DFT results

amorphous InGaZnO4 of low density (5.24 g/cm³), O atom (bonded to 1 Ga and 3 Zn; to 1 Ga and 2 Zn without the defect; 2.58 Å from the defect) at interstitial H (charge -1; as H on metal; nearest metals Zn at 1.6 Å, Zn at 1.7 Å, Ga at 2.7 Å, Zn at 3.1 Å and In at 3.1 Å); DFT (r2SCAN) (remark: such values missed their lab check; a learned potential made the glass; usually not the lowest form at this charge; the sign means little, as η is near 1); electric quadrupole coupling constant C_Q of the O-17 nucleus -2.43 MHz; EFG tensor asymmetry 0.93